formula	symmetry	case	functional	result
YScO3	Imma, #74	at 10 GPa	r2SCAN0	computed minimum direct energy gap 6.601 eV
BaGaAlSe4	P4/nbm, #125	(001) biaxial strain, ε = +0.75%	HSE	computed minimum direct energy gap 3.172 eV; E_strained − E_unstrained 0.562 meV atom⁻¹; average in-plane normal stress (+ tensile, − compressive) 0.404 GPa